First-principles data

- C3Hf2V (Immm): GGA-PBEsol density 10.99 g/cm³, mean distance to the nearest neighbour 2.201 Å, lattice constant a 3.160 Å, lattice constant b 4.489 Å, lattice constant c 9.459 Å, mean distance from Hf to its 6 nearest neighbours 2.258 Å
- ZrTiSe2S2 (Cmmm): GGA-PBEsol density 4.505 g/cm³, mean distance to the nearest neighbour 2.484 Å, lattice constant a 8.386 Å, lattice constant b 8.999 Å, lattice constant c 3.528 Å, mean distance from S to its 3 nearest neighbours 2.451 Å